Simulation summary

| compound | space group | case | functional | remark | result |
|---|---|---|---|---|---|
| orthorhombic BaIn2 | No. 74 | relaxed using the r2SCAN functional, a the shortest axis and c the longest | r2SCAN + Boltzmann transport with a constant mean free path | this method missed its lab check; the bands' parts of the mean Hall coefficient nearly cancel, so unequal scattering could change even its sign | ordinary weak-field Hall coefficient at 295 K (negative if electron-like) (field along a) 9.10 ×10⁻¹⁰ m³/C; ordinary weak-field Hall coefficient at 295 K (negative if electron-like) (field along b) 15.5 ×10⁻¹⁰ m³/C; ordinary weak-field Hall coefficient at 295 K (negative if electron-like) (field along c) 4.06 ×10⁻¹⁰ m³/C; ordinary weak-field Hall coefficient at 295 K (negative if electron-like) (averaged over directions) 9.55 ×10⁻¹⁰ m³/C |
| tetragonal SrPdSn3 | No. 107 | r2SCAN-relaxed structure | PBEsol + Boltzmann transport with a constant relaxation time | the same calculation in r2SCAN missed its lab check on Hall coefficients for a constant mean free path; a component's sign depends on the scattering that is assumed | ordinary weak-field Hall coefficient at 295 K (negative if electron-like) (field along a) 2.69 ×10⁻¹⁰ m³/C; ordinary weak-field Hall coefficient at 295 K (negative if electron-like) (field along c) 5.09 ×10⁻¹⁰ m³/C; ordinary weak-field Hall coefficient at 295 K (negative if electron-like) (averaged over directions) 3.49 ×10⁻¹⁰ m³/C |
| AlB2-type titanium diboride | No. 191 | r2SCAN-relaxed structure | r2SCAN + Boltzmann transport with a constant relaxation time | this method missed its lab check on Hall coefficients for a constant mean free path | ordinary weak-field Hall coefficient at 295 K (negative if electron-like) (field along a) -30.9 ×10⁻¹⁰ m³/C; ordinary weak-field Hall coefficient at 295 K (negative if electron-like) (field along c) -21.0 ×10⁻¹⁰ m³/C; ordinary weak-field Hall coefficient at 295 K (negative if electron-like) (averaged over directions) -27.6 ×10⁻¹⁰ m³/C |
| orthorhombic YOsB2 | No. 62 | r²SCAN geometry, b < a < c setting | HSE06 + Boltzmann transport with a constant relaxation time | the same calculation in r2SCAN missed its lab check on Hall coefficients for a constant mean free path; a component's sign depends on the scattering that is assumed | ordinary weak-field Hall coefficient at 295 K (negative if electron-like) (field along a) -42.8 ×10⁻¹⁰ m³/C; ordinary weak-field Hall coefficient at 295 K (negative if electron-like) (field along b) 4.95 ×10⁻¹⁰ m³/C; ordinary weak-field Hall coefficient at 295 K (negative if electron-like) (field along c) 2.13 ×10⁻¹⁰ m³/C; ordinary weak-field Hall coefficient at 295 K (negative if electron-like) (averaged over directions) -11.9 ×10⁻¹⁰ m³/C |
| hexagonal LaPd2In | No. 194 | r2SCAN-relaxed structure | HSE06 + Boltzmann transport with a constant relaxation time | the same calculation in r2SCAN missed its lab check on Hall coefficients for a constant mean free path | ordinary weak-field Hall coefficient at 295 K (negative if electron-like) (field along a) -1.76 ×10⁻¹⁰ m³/C; ordinary weak-field Hall coefficient at 295 K (negative if electron-like) (field along c) -1.31 ×10⁻¹⁰ m³/C; ordinary weak-field Hall coefficient at 295 K (negative if electron-like) (averaged over directions) -1.61 ×10⁻¹⁰ m³/C |
| SrPdAs | P63/mmc | r2SCAN structure | r2SCAN + Boltzmann transport with a constant relaxation time | this method missed its lab check on Hall coefficients for a constant mean free path; so anisotropic that a polycrystal's value can lie far from the mean | ordinary weak-field Hall coefficient at 295 K (negative if electron-like) (field along a) 2.03 ×10⁻¹⁰ m³/C; ordinary weak-field Hall coefficient at 295 K (negative if electron-like) (field along c) 4.52 ×10⁻¹⁰ m³/C; ordinary weak-field Hall coefficient at 295 K (negative if electron-like) (averaged over directions) 2.86 ×10⁻¹⁰ m³/C |
| hcp sodium | - | r2SCAN-relaxed structure | r2SCAN + Boltzmann transport with a constant mean free path | this method missed its lab check | ordinary weak-field Hall coefficient at 295 K (negative if electron-like) (field along a) -2.35 ×10⁻¹⁰ m³/C; ordinary weak-field Hall coefficient at 295 K (negative if electron-like) (field along c) -2.35 ×10⁻¹⁰ m³/C; ordinary weak-field Hall coefficient at 295 K (negative if electron-like) (averaged over directions) -2.35 ×10⁻¹⁰ m³/C |
| orthorhombic La3B2N4 | No. 71 | relaxed using the r2SCAN functional, a the shortest axis and c the longest | r2SCAN + Boltzmann transport with a constant mean free path | this method missed its lab check; a component's sign depends on the scattering that is assumed; so anisotropic that a polycrystal's value can lie far from the mean | ordinary weak-field Hall coefficient at 295 K (negative if electron-like) (field along a) -22.4 ×10⁻¹⁰ m³/C; ordinary weak-field Hall coefficient at 295 K (negative if electron-like) (field along b) 7.58 ×10⁻¹⁰ m³/C; ordinary weak-field Hall coefficient at 295 K (negative if electron-like) (field along c) 3.98 ×10⁻¹⁰ m³/C; ordinary weak-field Hall coefficient at 295 K (negative if electron-like) (averaged over directions) -3.61 ×10⁻¹⁰ m³/C |
| hexagonal La7Ir3 | No. 186 | r2SCAN-relaxed structure | LAK + Boltzmann transport with a constant relaxation time | the same calculation in r2SCAN missed its lab check on Hall coefficients for a constant mean free path | ordinary weak-field Hall coefficient at 295 K (negative if electron-like) (field along a) 4.70 ×10⁻¹⁰ m³/C; ordinary weak-field Hall coefficient at 295 K (negative if electron-like) (field along c) 8.48 ×10⁻¹⁰ m³/C; ordinary weak-field Hall coefficient at 295 K (negative if electron-like) (averaged over directions) 5.96 ×10⁻¹⁰ m³/C |
| tetragonal Mg2Ir5SiB2 | No. 127 | r2SCAN-relaxed structure | LAK + Boltzmann transport with a constant mean free path | the same calculation in r2SCAN missed its lab check; the mean Hall coefficient's sign depends on the scattering that is assumed; so anisotropic that a polycrystal's value can lie far from the mean | ordinary weak-field Hall coefficient at 295 K (negative if electron-like) (field along a) 4.14 ×10⁻¹⁰ m³/C; ordinary weak-field Hall coefficient at 295 K (negative if electron-like) (field along c) -9.88 ×10⁻¹⁰ m³/C; ordinary weak-field Hall coefficient at 295 K (negative if electron-like) (averaged over directions) -0.533 ×10⁻¹⁰ m³/C |
| tetragonal LaCo2B2 | No. 139 | r2SCAN-relaxed structure | r2SCAN + Boltzmann transport with a constant mean free path | this method missed its lab check | ordinary weak-field Hall coefficient at 295 K (negative if electron-like) (field along a) 0.587 ×10⁻¹⁰ m³/C; ordinary weak-field Hall coefficient at 295 K (negative if electron-like) (field along c) 5.42 ×10⁻¹⁰ m³/C; ordinary weak-field Hall coefficient at 295 K (negative if electron-like) (averaged over directions) 2.20 ×10⁻¹⁰ m³/C |
| orthorhombic TaRuSi | No. 46 | r2SCAN-relaxed structure, c < a < b | LAK + Boltzmann transport with a constant mean free path | the same calculation in r2SCAN missed its lab check; so anisotropic that a polycrystal's value can lie far from the mean | ordinary weak-field Hall coefficient at 295 K (negative if electron-like) (field along a) -15.9 ×10⁻¹⁰ m³/C; ordinary weak-field Hall coefficient at 295 K (negative if electron-like) (field along b) -6.35 ×10⁻¹⁰ m³/C; ordinary weak-field Hall coefficient at 295 K (negative if electron-like) (field along c) -4.08 ×10⁻¹⁰ m³/C; ordinary weak-field Hall coefficient at 295 K (negative if electron-like) (averaged over directions) -8.78 ×10⁻¹⁰ m³/C |
| cubic Li2AuGa | No. 216 | - | RPBE + Boltzmann transport with electron-phonon scattering | the same calculation in r2SCAN missed its lab check on Hall coefficients for a constant mean free path | ordinary weak-field Hall coefficient at 295 K (negative if electron-like) 1.17 ×10⁻¹⁰ m³/C; phonon-limited Hall mobility at 295 K 11 cm²/(V s) |
| C40 niobium digermanide | - | r2SCAN-relaxed structure | PBEsol + Boltzmann transport with a constant mean free path | the same calculation in r2SCAN missed its lab check | ordinary weak-field Hall coefficient at 295 K (negative if electron-like) (field along a) 3.11 ×10⁻¹⁰ m³/C; ordinary weak-field Hall coefficient at 295 K (negative if electron-like) (field along c) 0.829 ×10⁻¹⁰ m³/C; ordinary weak-field Hall coefficient at 295 K (negative if electron-like) (averaged over directions) 2.35 ×10⁻¹⁰ m³/C |
| rhombohedral Ta2Be17 | No. 166 | r2SCAN-relaxed structure | PBEsol + Boltzmann transport with a constant relaxation time | the same calculation in r2SCAN missed its lab check on Hall coefficients for a constant mean free path | ordinary weak-field Hall coefficient at 295 K (negative if electron-like) (field along a) 5.06 ×10⁻¹⁰ m³/C; ordinary weak-field Hall coefficient at 295 K (negative if electron-like) (field along c) 0.966 ×10⁻¹⁰ m³/C; ordinary weak-field Hall coefficient at 295 K (negative if electron-like) (averaged over directions) 3.70 ×10⁻¹⁰ m³/C |
| cubic Ti3AuH3 | No. 223 | r2SCAN-relaxed structure | r2SCAN with spin–orbit coupling + Boltzmann transport with a constant mean free path | the same calculation in r2SCAN missed its lab check | ordinary weak-field Hall coefficient at 295 K (negative if electron-like) 4.07 ×10⁻¹⁰ m³/C |
| Heusler YPd2In | - | r2SCAN-relaxed structure | PBEsol + Boltzmann transport with a constant mean free path | the same calculation in r2SCAN missed its lab check; the lattice has imaginary phonons at 295 K in one or more functionals; the mean Hall coefficient's sign depends on the scattering that is assumed | ordinary weak-field Hall coefficient at 295 K (negative if electron-like) 0.948 ×10⁻¹⁰ m³/C |
| Sr3Al2Sn2 | Immm | r2SCAN structure, axes a < b < c | HSE06 + Boltzmann transport with a constant relaxation time | the same calculation in r2SCAN missed its lab check on Hall coefficients for a constant mean free path; a component's sign depends on the scattering that is assumed; so anisotropic that a polycrystal's value can lie far from the mean | ordinary weak-field Hall coefficient at 295 K (negative if electron-like) (field along a) 1.90 ×10⁻¹⁰ m³/C; ordinary weak-field Hall coefficient at 295 K (negative if electron-like) (field along b) 0.823 ×10⁻¹⁰ m³/C; ordinary weak-field Hall coefficient at 295 K (negative if electron-like) (field along c) 5.08 ×10⁻¹⁰ m³/C; ordinary weak-field Hall coefficient at 295 K (negative if electron-like) (averaged over directions) 2.60 ×10⁻¹⁰ m³/C |
| orthorhombic Zr2Ni3Si4 | No. 64 | geometry optimized at the r²SCAN level, axis convention a < c < b | LAK + Boltzmann transport with a constant relaxation time | the same calculation in r2SCAN missed its lab check on Hall coefficients for a constant mean free path; a component's sign depends on the scattering that is assumed; so anisotropic that a polycrystal's value can lie far from the mean | ordinary weak-field Hall coefficient at 295 K (negative if electron-like) (field along a) 15.8 ×10⁻¹⁰ m³/C; ordinary weak-field Hall coefficient at 295 K (negative if electron-like) (field along b) 3.58 ×10⁻¹⁰ m³/C; ordinary weak-field Hall coefficient at 295 K (negative if electron-like) (field along c) 1.32 ×10⁻¹⁰ m³/C; ordinary weak-field Hall coefficient at 295 K (negative if electron-like) (averaged over directions) 6.90 ×10⁻¹⁰ m³/C |
| TlMo3Te3 | P63/m | r2SCAN structure | r2SCAN with spin–orbit coupling + Boltzmann transport with a constant mean free path | the same calculation in r2SCAN missed its lab check; without dispersion, so weakly bound layers or chains may lie too far apart; its Fermi surface is small, so slight doping could change this greatly; a component's sign depends on the scattering that is assumed; so anisotropic that a polycrystal's value can lie far from the mean; numerically unsure, as it hardly conducts in one direction | ordinary weak-field Hall coefficient at 295 K (negative if electron-like) (field along a) -165 ×10⁻¹⁰ m³/C; ordinary weak-field Hall coefficient at 295 K (negative if electron-like) (field along c) -834 ×10⁻¹⁰ m³/C; ordinary weak-field Hall coefficient at 295 K (negative if electron-like) (averaged over directions) -388 ×10⁻¹⁰ m³/C |
| cubic YB6 (yttrium hexaboride) | No. 221 | r2SCAN-relaxed structure | LAK + Boltzmann transport with a constant relaxation time | the same calculation in r2SCAN missed its lab check on Hall coefficients for a constant mean free path | ordinary weak-field Hall coefficient at 295 K (negative if electron-like) -3.80 ×10⁻¹⁰ m³/C |
| NaCu4Sb2 | R-3m | r2SCAN structure | r2SCAN with spin–orbit coupling + Boltzmann transport with a constant relaxation time | the same calculation in r2SCAN missed its lab check on Hall coefficients for a constant mean free path; the mean Hall coefficient's sign depends on the scattering that is assumed; so anisotropic that a polycrystal's value can lie far from the mean; numerically unsure, as it hardly conducts in one direction | ordinary weak-field Hall coefficient at 295 K (negative if electron-like) (field along a) -4.59 ×10⁻¹⁰ m³/C; ordinary weak-field Hall coefficient at 295 K (negative if electron-like) (field along c) 3.94 ×10⁻¹⁰ m³/C; ordinary weak-field Hall coefficient at 295 K (negative if electron-like) (averaged over directions) -1.74 ×10⁻¹⁰ m³/C |
| Pd2Tl | Pnma | r2SCAN structure, axes b < a < c | r2SCAN + Boltzmann transport with a constant relaxation time | this method missed its lab check on Hall coefficients for a constant mean free path; so anisotropic that a polycrystal's value can lie far from the mean | ordinary weak-field Hall coefficient at 295 K (negative if electron-like) (field along a) 0.023 ×10⁻¹⁰ m³/C; ordinary weak-field Hall coefficient at 295 K (negative if electron-like) (field along b) -1.96 ×10⁻¹⁰ m³/C; ordinary weak-field Hall coefficient at 295 K (negative if electron-like) (field along c) 3.06 ×10⁻¹⁰ m³/C; ordinary weak-field Hall coefficient at 295 K (negative if electron-like) (averaged over directions) 0.376 ×10⁻¹⁰ m³/C |
| B1 hafnium carbide | - | r2SCAN-relaxed structure | r2SCAN with spin–orbit coupling + Boltzmann transport with a constant relaxation time | the same calculation in r2SCAN missed its lab check on Hall coefficients for a constant mean free path; the mean Hall coefficient's sign depends on the scattering that is assumed | ordinary weak-field Hall coefficient at 295 K (negative if electron-like) -0.497 ×10⁻¹⁰ m³/C |